{"compound": "Au2Ga2TeS3", "space_group": "C2", "system": "(10-1) surface", "method": "r2SCAN", "remark": "perhaps lowered by a distortion", "surface formation energy [J m⁻²]": 0.2}
{"compound": "Sb4As2Se3(20-3) slab", "space_group": "C2/m", "method": "r2SCAN+rVV10", "surface formation energy [J m⁻²]": 0.3}
{"compound": "Zr4Pt2N(311) slab", "space_group": "Fd-3m", "method": "r2SCAN", "surface formation energy [J m⁻²]": 2.1}
{"compound": "Be8Sn8BiAs12P3", "space_group": "C2", "system": "(011) surface", "method": "r2SCAN", "surface formation energy [J m⁻²]": 0.8}
{"compound": "ZrSe3(10-3) slab", "space_group": "P21/m", "method": "r2SCAN+rVV10", "surface formation energy [J m⁻²]": 0.3}
{"compound": "Mn15Ni16Pd(111) slab", "space_group": "Fm-3m", "method": "r2SCAN", "surface formation energy [J m⁻²]": 2.3}
{"compound": "Fe2Co2Ge", "space_group": "R-3m", "system": "(10-17) surface", "method": "r2SCAN", "surface formation energy [J m⁻²]": 2.2}
{"compound": "ErSiO(0001) slab", "space_group": "R-3m", "method": "r2SCAN", "surface formation energy [J m⁻²]": 1.1}
{"compound": "SrIrGe3", "space_group": "I4mm", "system": "(103) surface", "method": "r2SCAN", "surface formation energy [J m⁻²]": 1.1}
{"compound": "Sc2MgO(0001) slab", "space_group": "R-3m", "method": "PBEsol", "surface formation energy [J m⁻²]": 1.2}
{"compound": "Ta11RuSi24(11-2) slab", "space_group": "C2", "method": "PBEsol", "surface formation energy [J m⁻²]": 2.2}
{"compound": "Er2Au(001) slab", "space_group": "Pnma", "method": "r2SCAN", "surface formation energy [J m⁻²]": 1.2}
{"compound": "Cu4GeP8(101) slab", "space_group": "I41/a", "method": "r2SCAN+rVV10", "surface formation energy [J m⁻²]": 1.0}
{"compound": "Ti4TaIr3(321) slab", "space_group": "Im-3m", "method": "r2SCAN", "surface formation energy [J m⁻²]": 2.5}
{"compound": "CsAgCO3(010) slab", "space_group": "Ibca", "method": "r2SCAN", "surface formation energy [J m⁻²]": 0.2}
{"compound": "Bi8MnAl7(BO3)16", "space_group": "C2", "system": "(100) surface", "method": "r2SCAN", "remark": "perhaps lowered by a distortion", "surface formation energy [J m⁻²]": 0.9}
{"compound": "Hg4Se3S(010) slab", "space_group": "Pmn21", "method": "r2SCAN+rVV10", "remark": "perhaps lowered by a distortion", "surface formation energy [J m⁻²]": 0.3}
{"compound": "lapieite (CuNiSbS3)", "system": "(102) facet, NSP calculation", "method": "r2SCAN", "remark": "may be polar", "surface formation energy [J m⁻²]": 0.5}
{"compound": "YPt5Si", "space_group": "P4/mmm", "system": "(113) surface", "method": "r2SCAN", "surface formation energy [J m⁻²]": 1.8}
{"compound": "MnRhBi2Sb(010) slab", "space_group": "Cmmm", "method": "r2SCAN+rVV10", "surface formation energy [J m⁻²]": 0.3}
{"compound": "W7Mo24Pt(111) slab", "space_group": "Fm-3m", "method": "r2SCAN", "surface formation energy [J m⁻²]": 3.2}
{"compound": "ZnBe3Te4(210) slab", "space_group": "P-43m", "method": "r2SCAN", "surface formation energy [J m⁻²]": 0.6}
{"compound": "ZnGa2Ge3Te2(110) slab", "space_group": "C2", "method": "r2SCAN", "surface formation energy [J m⁻²]": 0.6}
{"compound": "CaF2(331) slab", "space_group": "Fm-3m", "method": "r2SCAN+rVV10", "surface formation energy [J m⁻²]": 0.8, "measured": "CaF2 (Fm-3m): surface energy 0.45 J/m² (298 K)"}
{"compound": "Bi3In3Se8", "space_group": "R-3m", "system": "(0001) surface", "method": "r2SCAN+rVV10", "surface formation energy [J m⁻²]": 0.2}
{"compound": "Ca2Pt4GaGe3(100) slab", "space_group": "P-4m2", "method": "r2SCAN", "surface formation energy [J m⁻²]": 1.0}
{"compound": "HfTiN(10-14) slab", "space_group": "P-3m1", "method": "r2SCAN", "surface formation energy [J m⁻²]": 2.1}
{"compound": "SrCu2Sn2(100) slab", "space_group": "C2/m", "method": "r2SCAN", "surface formation energy [J m⁻²]": 0.8}
{"compound": "alpha-B(21-31) slab", "method": "r2SCAN", "surface formation energy [J m⁻²]": 2.5}
{"compound": "Pb24O23S(011) slab", "space_group": "Amm2", "method": "r2SCAN+rVV10", "surface formation energy [J m⁻²]": 0.4}
{"compound": "MnAl2O4 spinel(100) slab", "space_group": "Fd-3m", "method": "r2SCAN+U+rVV10", "surface formation energy [J m⁻²]": 1.7}
{"compound": "zinc-blende GeSi", "space_group": "F-43m", "system": "(111) surface", "method": "r2SCAN", "remark": "may be polar", "surface formation energy [J m⁻²]": 1.6}